First-principles data

Ni6SiTe2 (space group I4mm) by GGA-PBE => volume 14.7 Å³ per atom
BaPbZr2O6 (space group Pmm2), ε_[001] = +0.5%, uniaxial by GGA-PBEsol => longest distance from Zr to its first shell of neighbours 2.184 Å, mean transverse strain -0.127 %